Simulation summary

r2SCAN+SOC gives an I atom occupying a Te lattice site (I_Te) in CuSbTe [P2₁3] (1 out of 8) an average DOS within approximately ±0.4 eV of the Fermi level of 0.526 states/eV per atom.

BLYP gives neutral interstitial Se (Seᵢ) in potassium lead zirconium selenide K₂PbZrSe₄ [P2/m] (relative to the pure elements, supercell of 32 atoms) (remark: doubtful: it includes the strain energy of another functional's geometry) an energy of formation of 2.05 eV.

r2SCAN predicts that an In atom occupying a Zn lattice site (In_Zn) in ZnAu₂At₄ [P4̄2m] (1 out of 4) has a substitution energy E_sub of 0.65 eV.

HSE06 gives a neutral Hf-on-Rh antisite defect (Hf_Rh) in Hf-Ti-Rh compound Hf₂Ti₃Rh [R3̄m] (relative to the pure elements, supercell of 24 atoms) (remark: doubtful: it includes the strain energy of another functional's geometry) an energy of formation of 4.17 eV.

PBEsol gives a (112̄0) slab of ordered Ba₀.₇₅Sr₀.₂₅ [P6̄m2] (6.4 Å thick) a vacuum work function of 2.42 eV.

LDA predicts that a (100) slab of zirconium copper silicide ZrCuSi₂ [P4/nmm] (7.4 Å thick) (remark: doubtful) has an average DOS within approximately ±0.2 eV of the Fermi level of 0.557 states/eV per atom.

BEEF-vdW gives a (110) slab of Pd-Au-In compound PdAuIn₂ [P4/mmm] (7.0 Å thick) a vacuum work function of 4.62 eV.

PBEsol gives a (001) slab of Mo-Ni compound MoNi₂ [Cmcm] (8.3 Å thick) an E_surf of 2.57 J/m².

r2SCAN gives a neutral Pt-on-Ni antisite defect (Pt_Ni) (next to 4 Fe, 3 Mn, 4 Ni and 1 Pt) in Mn-Fe-Pt-Ni compound MnFe₂Pt₂Ni₅ [C2/m] (simulation box of 30 atoms) an average DOS within approximately ±0.4 eV of the Fermi level of 0.560 states/eV per atom, an electron spin polarization in an energy window around EF of -46.18 %, a M_tot per cell of 43.37 Bohr magnetons and a largest atomic spin magnetic moment of 3.723 Bohr magnetons.

optB88-vdW gives a two-dimensional (2D) nanosheet of Sr₂TeBr₂ [R3̄m] (1 ML) an EA of 3.14 eV.

r2SCAN gives YScGe2 [Pmc21] a unit-cell edge length a of 3.849 Å, a lattice parameter b of 5.618 Å, a c of 7.753 Å, a ρ_calc of 5.529 g cm⁻³, an average distance from each atom to its closest neighbor of 2.739 Å and a shortest nearest-neighbor distance of 2.609 Å.

HSE06 predicts that a Ru atom occupying a Fe lattice site (Ru_Fe) in niobium iron boride Nb₂FeB₂ [P4/mbm] (1 out of 6) has a substitution energy E_sub of -0.44 eV.

r2SCAN-L predicts that Sc₂SiS [R3̄m] (remark: doubtful: it includes the strain energy of another functional's geometry) has an E_f of -1.38 eV atom⁻¹.

PBEsol predicts that the (100) surface of BeZn3Te4 [I-42m] (6.0 Å film) has an E_surf of 0.87 J/m².

rev-vdW-DF2 gives a Sb atom occupying a Si lattice site (Sb_Si) in pyrochlore In₂Si₂O₇ (1 out of 8) a calculated largest eigenvalue gap in the neighborhood of the Fermi level of 1.651 eV and a calculated E_LUMO − E_HOMO of 0.000 eV.

PBEsol gives the (001) surface of Nb4O5 [P42/nmc] (9.6 Å film) a vacuum work function of 4.10 eV.

vdW-DF3-opt1 gives a (112̄0) slab of Pt-Au-Zn compound Pt₂AuZn₇ [P3m1] (6.4 Å thick) (remark: doubtful: it includes the strain energy of another functional's geometry) an E_surf of 1.05 J/m².

r2SCAN gives the barium tin telluride BaSn₂Te₃ [C2/c] (remark: doubtful) a hole effective mass mh* harmonically averaged over directions of 0.306 m₀.

HSE06 gives AlB₂P₂As [I4̄m2] a calculated band gap of 1.35 eV.

r2SCAN gives the Ca-Ag-Ga compound Ca₆AgGa₅ [Cmmm] an average DOS within approximately ±0.4 eV of the Fermi level of 0.461 states/eV per atom.

PBEsol gives a (101̄0) slab of ordered InP₀.₅Sb₀.₅ [P3̄m1] (3.4 Å thick) a vacuum work function of 4.50 eV.

MACE-MPA-0 (machine-learned potential) gives Sr3Ag3Zn7Ga [P1] (close pair) an E(pair) − E(isolated defects) of 0.084 eV.

LAK predicts that ScPtCuSn [F-43m] has a mean atomic volume of 17.6 Å3/atom.

HSE06 predicts that a Si atom occupying an O lattice site (Si_O) (next to 1 Sn) in Ruddlesden-Popper SnBa₂O₄ [I4/mmm] (1 out of 20) has a substitution energy E_sub of 7.92 eV.